Computed values

According to SevenNet-l3i5 (machine-learned potential), YBiO3 [R-3] has a formation energy of -2.34 eV/atom.
At the SCAN level, Zr2Ti4TaMoGe4 [I4mm] (remark: doubtful: it includes the strain energy of another functional's geometry) shows a formation energy of -0.59 eV/atom.
According to PET-OMAD-S (machine-learned potential), Ti2TaSiGe5 [C2] has a formation energy of -0.48 eV/atom.
At the DFT (r2SCAN) level, wurtzite-derived Zn2PN3 (remark: doubtful: it includes the strain energy of another functional's geometry) shows a formation energy of -0.52 eV/atom.
At the TM level, corundum-type In2O3 (remark: doubtful: it includes the strain energy of another functional's geometry) shows a formation energy of -1.74 eV/atom. When it is measured, the formation enthalpy is -925.92 kJ/mol (α, 298 K).
According to DFT (LDA), PtPd3Te8 [C2/m] (remark: doubtful: it includes the strain energy of another functional's geometry) has a formation energy of -0.38 eV/atom.
At the DFT (r2SCAN) level, HgZnS2 [Pna21] shows a formation energy of -0.61 eV/atom.
According to MACE-MPA-0 (machine-learned potential), TiNbO4 [Pmma] has a formation energy of -2.86 eV/atom.
At the hybrid DFT (HSE06) level, Mg13Mn [C2/m] (remark: not the ground state; doubtful: it includes the strain energy of another functional's geometry) shows a formation energy of 0.03 eV/atom.
At the N12 level, Sn6SiGe3 [Imm2] (remark: doubtful: it includes the strain energy of another functional's geometry) shows a formation energy of 0.08 eV/atom.
According to PET-OMAD-S+D3(BJ) (machine-learned potential), Mg2SbAsSe6 [R3] has a formation energy of -0.44 eV/atom.
At the MACE-MPA-0 (machine-learned potential) level, Mn3Rh2Se8 [C2/m] (remark: not the ground state) shows a formation energy of -0.43 eV/atom.
According to DFT (PBEsol), Cd2ZnHg5S6Se2 [P1] has a formation energy of -0.34 eV/atom.
At the DFT (PBEsol) level, LaAuPt2 [Cmcm] shows a formation energy of -0.67 eV/atom.
At the DFT (PBEsol) level, TaNb2W2Mo [Cmmm] shows a formation energy of -0.07 eV/atom.
According to mBEEF, ScTi2Ru3 [P4/mmm] (remark: doubtful: it includes the strain energy of another functional's geometry) has a formation energy of -0.81 eV/atom.